Calculated properties

Formula; Functional; Remark; Band offset CBM(Hg₀.₀₆₂₅Zn₀.₉₃₇₅Se) − CBM(Ge) [eV]
interface of Ge with Zn₀.₉₃₇₅Hg₀.₀₆₂₅Se (substrate: GaAs(110)); HSE06 with spin–orbit coupling; this method failed a lab check: barrier for electrons; -0.029